Calculated properties

Task: estimate the PBEsol result for B diffusing interstitially in cubic diamond (C) (path: the lowest for long-range travel, charge +1) (remark: a rival form or path lies close; the same calculation in r2SCAN missed its lab check).
Answer: ΔV_m (> 0 if the migration barrier rises under compression) -1.5 Å³, lowest slope of migration energy vs. tensile biaxial strain in the (001) plane among hop orientations -27 meV/%, dE_m/dε for in-plane biaxial strain, (001) plane (ε > 0 in tension, max. over orientations) 127 meV/%, lower limit over orientations of the slope of hopping barrier versus tensile strain, uniaxial loading along [110] -196 meV/% and upper limit over orientations of the slope of hopping barrier versus tensile strain, uniaxial loading along [110] 169 meV/%

Q: What does HSE06 give for Cr diffusing interstitially in monoclinic HfO₂ (space group P2₁/c) (path: the lowest for long-range travel along one line, charge +3) (remark: a rival form or path lies close; not checked against measurements)?
A: The ΔV_m (> 0 if the migration barrier rises under compression) is 8.0 Å³.

Task: estimate the PBEsol result for diffusion of the Ge(Zr)-V(Zr) complex in monoclinic ZrO₂ (path: the lowest for long-range travel along one line, charge -4) (remark: a rival form or path lies close; not checked against measurements).
Answer: ΔV_m (> 0 if the migration barrier rises under compression) -5.6 Å³, rate of change of the diffusion barrier with equibiaxial tensile strain in the (001) plane 219 meV/% and strain derivative of the migration barrier for uniaxial stress along [100] (tensile strain positive) 128 meV/%

Task: estimate the PBEsol result for Fe migration by the vacancy mechanism in bcc Fe (space group Im-3m) (path: a nearest-neighbour hop) (remark: the same calculation in RPBE missed its lab check).
Answer: ΔV_m (> 0 if the migration barrier rises under compression) -0.1 Å³, lowest slope of migration energy vs. tensile biaxial strain in the (110) plane among hop orientations -29 meV/%, dE_m/dε for in-plane biaxial strain, (110) plane (ε > 0 in tension, max. over orientations) 32 meV/% and strain derivative of the migration barrier for uniaxial stress along [100] (tensile strain positive) 0 meV/%

Task: estimate the RPBE result for diffusion of the Pt(Ni)-V(Ni) complex in MnP-type NiSi (path: the lowest for long-range travel along one line) (remark: a rival form or path lies close; not checked against measurements).
Answer: ΔV_m (> 0 if the migration barrier rises under compression) 3.5 Å³, rate of change of the diffusion barrier with equibiaxial tensile strain in the (001) plane -2 meV/% and strain derivative of the migration barrier for uniaxial stress along [100] (tensile strain positive) 22 meV/%

Q: What does RPBE give for diffusion of the Nb(Al)-V(Al) complex in Al (path: the lowest for long-range travel) (remark: the same calculation in PBEsol missed its lab check)?
A: The ΔV_m (> 0 if the migration barrier rises under compression) is 1.0 Å³, the lowest slope of migration energy vs. tensile biaxial strain in the (111) plane among hop orientations is -19 meV/%, the dE_m/dε for in-plane biaxial strain, (111) plane (ε > 0 in tension, max. over orientations) is 9 meV/%, the lower limit over orientations of the slope of hopping barrier versus tensile strain, uniaxial loading along [100] is -85 meV/% and the upper limit over orientations of the slope of hopping barrier versus tensile strain, uniaxial loading along [100] is 40 meV/%.

Task: estimate the PBEsol result for Zn diffusing interstitially in 4H-SiC (path: the lowest for long-range travel within one plane, charge 0) (remark: a rival form or path lies close; not checked against measurements).
Answer: ΔV_m (> 0 if the migration barrier rises under compression) -1.5 Å³, rate of change of the diffusion barrier with equibiaxial tensile strain in the (001) plane 60 meV/%, lower limit over orientations of the slope of hopping barrier versus tensile strain, uniaxial loading along [100] 5 meV/% and upper limit over orientations of the slope of hopping barrier versus tensile strain, uniaxial loading along [100] 61 meV/%

Q: What does PBEsol give for N diffusing interstitially in ordered Hf₀.₅Zr₀.₅O₂ (space group Pc) (an ordered alloy, path: the lowest for long-range travel along one line, charge +3) (remark: a rival form or path lies close; not checked against measurements)?
A: The ΔV_m (> 0 if the migration barrier rises under compression) is 0.3 Å³, the rate of change of the diffusion barrier with equibiaxial tensile strain in the (001) plane is 24 meV/% and the strain derivative of the migration barrier for uniaxial stress along [100] (tensile strain positive) is -76 meV/%.